crystal; space group; system; method; remark; result
SiH2OC(CH3)(CHC(CH3)(O)) on Cu(111); -; -; r2SCAN+rVV10//rev-vdW-DF2; the same calculation in rev-vdW-DF2 missed its lab check; formation energy (against CH4(g), H2O(g), SiH4(g) and H2(g)) 4.35 eV
the gas-phase oxidative addition RhCl(CO) + HI → RhHClI(CO); -; -; ωB97X-D3(BJ); -; "transition-state entropy at 298 K and 1 bar (relative to the separated reactants, triplet path) -109.3 J/(mol K); zero-point contribution to the transition-state enthalpy (relative to the separated reactants, triplet path) -0.2 kJ/mol"
HfSiO4; I41/amd; interstitial H next to interstitial H, charge -2, C2 symmetry, local vibrational mode: the 3rd highest of 4, shared by the defect's H and H; r2SCAN meta-GGA; -; harmonic wavenumber 1386 cm-1
two-atom system of uncharged Mg and Hf in free space; -; lowest state identified, atoms colliding head-on, vs. initial relative kinetic energy; scalar-relativistic MP2; not checked against measurements; "distance of closest approach (at 300 eV) 0.753 Å; distance of closest approach (at 1000 eV) 0.535 Å; distance of closest approach (at 3000 eV) 0.3691 Å"
a-In-Zn-O (cation ratio In:Zn = 1:5); -; "O atom (bonded to 1 In and 3 Zn; 3.99 Å from the defect) at an O vacancy holding one H (charge -1; as H on metal; the missing O was bonded to 4 Zn; nearest metals Zn at 1.8 Å, Zn at 1.9 Å, Zn at 2.2 Å, Zn at 2.8 Å and Zn at 3.4 Å)"; LAK on r2SCAN geometries; "such values missed their lab check; a learned potential made the glass; it may ionize in a larger cell; metals trap two of the electrons, and in HSE06 such forms are almost never as stable as charge +1; the sign means little, as η is near 1"; quadrupole coupling C_Q of ¹⁷O 2.24 MHz
second transition state of the Si-N bond-breaking wet-etch reaction of Si(NH2)2F-NHSiH3 (SiN_x cluster model) with aqueous H2PO4⁻; -; "3 further explicit waters, etchant at 1 mol/L, associative path; at this point: H transfer"; B3LYP-D4/C-PCM; -; "Si-N distance (bond to the leaving group) 1.876 Å; magnitude of the imaginary frequency 978 cm-1"
gas-phase dissociative electron attachment e⁻ + SiMe3(NC4H8) → SiMe2(NC4H8) + CH3⁻; -; ligand: pyrrolidino; r2SCAN-D4//ωB97X-D3(BJ); not checked against measurements; thermochemical threshold energy at 0 K 3.66 eV
In-site-doped InAs (F-43m) with 6.6×10²⁰ Sn atoms per cm³ (3.7% of that sublattice); -; periodic dopant array, charge state q = 0, cell fixed to the undoped r2SCAN+rVV10 lattice, no SOC; LAK on r2SCAN geometries; "the same calculation in HSE06 missed its lab check; the band is ill-defined at some k-points; the Fermi level is uncertain; the sampled k-points may miss some valleys"; "Fermi level above the valence band edge 1.759 eV; rise of the absorption edge 1.291 eV"
amorphous WO3 with 4.1 OH/nm² (model of the native oxide on W); -; "reaction [C4H9S]* + MoCl5 → Cl* + [C4H9S]MoCl4 at a full inhibitor layer of butanethiol (bound by BuSH + OH* → C4H9S* + H2O; 4.1 per nm²), less one molecule per cell,, 1.46 nm² supercell, gas pressure 10 Pa"; transition-state theory on optB88-vdW//r2SCAN+rVV10; "not checked against measurements; from a constrained structure, not a true saddle; one patch of a glass that a learned potential made; with estimated vibrations"; "Arrhenius activation energy of the reaction from the adsorbed state (400 °C) 1.49 eV; log10 of the rate constant of the reaction from the adsorbed state in s⁻¹ (400 °C) 2.0; log10 of the reaction probability per collision (400 °C) -4.4"
L10 PdZn; P4/mmm; -; r2SCAN with spin–orbit coupling + Boltzmann transport; the same calculation in r2SCAN missed its lab check; "phonon-limited resistivity at 373 K (along a) 6.38 μΩ cm; phonon-limited resistivity at 373 K (along c) 3.40 μΩ cm; phonon-limited resistivity at 373 K (averaged over directions) 4.94 μΩ cm"
OH-terminated α-quartz SiO2(0001) (geminal silanols, 9.7 OH/nm²); -; etch step (*O)2SiF2 + CH3F(g) → (*O)SiF3 + *OCH3 (CH3F breaking the Si-O back bond), lateral cell size: 1.44 nm²; HSE06-D3(BJ)//r2SCAN+rVV10 with a CCSD(T) cluster correction; not checked against measurements; "adsorption energy before reaction (negative if bound) -0.41 eV; reaction energy (from the separated reactants to the product) 1.54 eV"
Y-doped AlN in the planar-constrained layered hexagonal phase (16.7% cation substitution, dopants sequentially filling neighboring (0001) planes); -; σ = 0, Al40Y8N48 supercell; DFT-LDA; the same calculation in HSE06 missed its lab check; theoretical band gap (counting any defect levels) 2.5 eV
gaseous SnCl3(NH3); -; name: amminetrichlorotin; ωB97M-V//ωB97X-D3(BJ); not checked against measurements; adiabatic ionization energy 7.00 eV
CH3C(N)NC* → CH3CN* + CN* on Al/Co-terminated CoAl(110); -; -; harmonic transition-state theory on r2SCAN+rVV10//rev-vdW-DF2; "the same calculation in rev-vdW-DF2 missed its lab check on barriers; the energy of spin polarization is rev-vdW-DF2's; the program warned about an electronic state; the slab's lower magnetic state isn't used"; "log10 of the forward rate constant in s⁻¹ (200 °C) 4.9; log10 of the forward rate constant in s⁻¹ (300 °C) 6.3; log10 of the forward rate constant in s⁻¹ (400 °C) 7.3"
gaseous AlMe(NMe2)2; -; name: bis(dimethylamido)(methyl)aluminium; PBE0-D3(BJ)//ωB97X-D3(BJ); -; vertical ionization energy 7.45 eV
amorphous In-Ga-Zn oxide (In:Ga:Zn = 1:1:2); -; "O atom (bonded to 2 In, 1 Ga and 1 Zn; 2.47 Å from the defect) at interstitial H (charge -1; as H on metal; nearest metals Ga at 1.7 Å, In at 1.9 Å, Zn at 2.7 Å, In at 3.1 Å and Zn at 3.2 Å)"; HSE06 on r2SCAN geometries; "such values missed their lab check; a learned potential made the glass; usually not the lowest form at this charge"; quadrupole coupling C_Q of ¹⁷O -2.43 MHz
dissociation of adsorbed CH2COH into adsorbed CHCOH and H on Ni(111); -; -; harmonic transition-state theory on optB88-vdW//rev-vdW-DF2; "the same calculation in rev-vdW-DF2 missed its lab check on barriers; the saddle is mainly another motion than the bond's breaking"; "log10 of the forward rate constant in s⁻¹ (200 °C) 10.2; log10 of the forward rate constant in s⁻¹ (300 °C) 10.6; log10 of the forward rate constant in s⁻¹ (400 °C) 11.0; log10 of the backward rate constant in s⁻¹ (300 °C, per site at unit coverages) 5.0"
one additional O atom incorporated in an amorphous Ta36Si14N50 matrix; -; average over simulation cells; r2SCAN meta-GGA; "not checked against measurements; one hop may have a higher saddle; the chain of hops may not join up in DFT; a cell of the glass isn't fully settled; leaves out a cell with no converged saddle; a learned potential made the glass"; zero-point correction to the activation energy of permeation (from triplet O2 gas) 0.02 eV
SiH3F adsorbed on Ni/Si-terminated NiSi(111); -; -; RPBE//rev-vdW-DF2; the same calculation in rev-vdW-DF2 missed its lab check; "adsorption energy (negative if bound) 0.13 eV; formation energy (against HF(g), SiH4(g) and H2(g)) -0.85 eV"
the gas-phase dissociative electron attachment e⁻ + Ru(allyl)2(CO)2 → Ru(allyl)2(CO)⁻ + CO; -; -; PBE0-D3(BJ)//ωB97X-D3(BJ); not checked against measurements; thermochemical threshold energy at 0 K 0.88 eV
adsorbed Al(C2H5)3 on the aluminum-terminated (001) surface of θ-phase CuAl2 already carrying 4.1 C2H5 per square nanometer; -; periodic surface cell of 1.46 square nanometres; RPBE//rev-vdW-DF2; "the same calculation in rev-vdW-DF2 missed its lab check on clean surfaces; the surface itself rearranges; it binds differently on the clean surface"; change in adsorption energy from the clean surface (positive if weaker) 0.61 eV
CoSi2; Fm-3m; free-standing 1.13 nm thick (110) film, 6 atomic layers, with 5 F atoms/nm² adsorbed in an ordered layer on the top face, 300 K, current along [1-10]; r2SCAN meta-GGA; not checked against measurements; "ballistic conductance per width 8.62 G₀/nm; ballistic conductance per cross-sectional area 0.592 ×10¹⁵ S/m²; ratio to the bulk's ballistic conductance per area 0.741; ratio to the bulk's conductivity (at the same constant relaxation time) 0.512; ratio to the clean film's ballistic conductance (along the same crystal direction) 0.912"
bare Ru(0001); -; "reaction Hf(NMe2)4 → Hf(NMe2)3* + NMe2* (Hf(NMe2)4 = tetrakis(dimethylamido)hafnium) at a full inhibitor layer of butanal (bound by butanal → C4H7O* + ½ H2; 3.8 per nm²), less one molecule per cell,, 1.57 nm² cell"; r2SCAN+rVV10; the inhibitors move aside, over an unknown barrier; "Bader charge of the reacting Hf atom at the transition state 2.51 e; Bader charge of the reacting N atom at the transition state -1.06 e"
amorphous RuO2 film on Ru(0001) bearing 3.8 OH/nm² (model of the native oxide on Ru); -; reaction pyridine → C5H5N* (in which its C bonds to the surface's O), 1.57 nm² periodic slab model; r2SCAN+rVV10; one patch of a glass that a learned potential made; "length of the new C-O bond in the product (shorter of two) 1.44 Å; length of the new C-O bond in the product (longer of two) 1.45 Å"